Zr₂WTa₃ (space group R3̄m, rhombohedral) / r²SCAN / cell volume per atom: 19.8 Å^3/atom
stannite copper manganese tin sulfide (space group I4̄2m, tetragonal) / HSE06 / cell volume per atom: 20.8 Å^3/atom
Rh₇Ga (space group Fm3̄m, cubic), +2.4% [001] uniaxial strain / r²SCAN / cell volume per atom: 13.8 Å^3/atom
Ag₂Au (space group I4/mmm, tetragonal) / AM05 / cell volume per atom: 16.7 Å^3/atom